formula, system, method, remark, result
"amorphous mixed oxide of indium, gallium and zinc in the atomic proportions 1:3:6", "O atom (bonded to 1 In and 2 Ga; 3.55 Å from the defect) at an O vacancy holding one H (charge +1; as H on metal; the missing O was bonded to 1 Ga and 3 Zn; nearest metals Zn at 1.8 Å, Zn at 1.8 Å, Zn at 2.7 Å, Zn at 2.9 Å and Ga at 2.9 Å)", LAK on r²SCAN geometries, such values missed their lab check; a learned potential made the glass; includes a lasting rearrangement of the glass, quadrupole coupling C_Q of ¹⁷O 5.07 MHz
uncoated AlN(10-10) substrate, "ordered monolayer of the alcohol C18H38O (R-OH → RO* + H*, R = octadecyl, H* on a surface anion), coverage 3.24 molecules nm⁻², 1 per surface cell", BEEF-vdW on rev-vdW-DF2 geometries, not checked against measurements, "reaction energy per molecule (from the uncoated surface and the gas, negative if favourable) -4.18 eV"
"α-Al2O3(0001), hydroxylated, 15.3 bridging OH groups/nm²", "reaction O-H* + Ga2Cl6 → O-Ga2Cl5* + HCl (first ligand exchange), 1.37 nm² surface cell", HSE06-D3(BJ)//r²SCAN+rVV10, not checked against measurements; other bonds change too, "reaction energy (from the separated reactants to the separated products) -1.29 eV; reaction energy (from the separated reactants to the adsorbed products, before desorption) -2.05 eV; desorption energy of the gaseous product 0.77 eV"
adsorbate-free RuO2(110), "etch step CHF3(g) → CHF2 (on 1 O and 1 Ru) + F (on 1 Ru) (CHF3 breaking its C-F bond), 1.18 nm² surface cell", rev-vdW-DF2//r²SCAN+rVV10, not checked against measurements; its electronic state is in doubt; r2SCAN+rVV10's magnetism here may be an artefact, adsorption energy before reaction (negative if bound) -0.59 eV; reaction energy (from the separated reactants to the product) -1.76 eV
Q³ α-cristobalite SiO2(101) surface (4.9 SiOH nm⁻²), "band of the twist of CH2 bonded to C and Zn (mixed with the rock of CH3 bonded to C; one mode per cell) at the reacting site after the step Hf-O-H* + ZnEt2 → Hf-O-ZnEt* + C2H6 (earlier: HfCl4 binds at O-H and loses Cl as HCl, then H2O replaces the grafted group's Cl with OH, releasing HCl (three times)), cell area 1.6 nm²", r²SCAN+rVV10, the product may have lower forms, share of the named motion in the band 43 %
"amorphous mixed oxide of indium, gallium and zinc in the atomic proportions 2:3:1", "H atom (of a hydroxyl; nearest O at 0.990 and 1.67 Å; its O has Ga at 1.89 Å (which has 5 O), In at 2.10 Å (6 O), Zn at 2.27 Å (5 O)) at interstitial H (charge +1; as a hydroxyl; nearest metals Ga at 2.4 Å, Ga at 2.5 Å, Ga at 2.6 Å, In at 2.8 Å and Zn at 2.8 Å)", r²SCAN, "such values missed their lab check, which had only other elements; a learned potential made the glass", quadrupole coupling C_Q of ²H 0.210 MHz; field-gradient asymmetry η 0.04
gaseous W(CO)5(NH3), name: amminepentacarbonyltungsten, binary-encounter-Bethe (BEB) theory on G0W0 levels//ωB97X-D3(BJ), not checked against measurements, total electron-impact ionization cross section at 50 eV 23.4 Å²; total electron-impact ionization cross section at 70 eV 25.3 Å²; total electron-impact ionization cross section at 100 eV 25.2 Å²; total electron-impact ionization cross section at 200 eV 20.8 Å²; total electron-impact ionization cross section at 500 eV 12.7 Å²; total electron-impact ionization cross section at 1000 eV 7.80 Å²
diffusion of the Si self-interstitial along the coincidence interface of tetragonal WSi2(110) with Si-terminated 3C-SiC(111), "coincidence-site match of 4:9 surface cells, θ = 0.2°, SiC strain -1.7%, -2.5%", GGA-PBEsol, the same calculation in r2SCAN missed its lab check; an idealized interface, "migration barrier in the easiest direction minus the bulk's, plus the segregation energy -2.86 eV"